compound & space group & case & theory & result \\
\hline
stannite-type Cu2HgSnSe4 & - & +2.4% (001) biaxial strain & r²SCAN & strain component in the direction normal to (001) -3.304 % \\
Ba2ZrSnO6 & P4/mmm & - & SevenNet-l3i5 (machine-learned potential) & polycrystalline shear modulus in the Voigt-Reuss-Hill approximation 88.75 GPa; E_VRH 221.7 GPa; Poisson's ratio (Voigt–Reuss–Hill average) 0.249; longitudinal sound speed in the polycrystalline material 6.432 km/s; polycrystalline shear wave velocity 3.719 km/s; θ_D from the mean sound velocity 498.1 K \\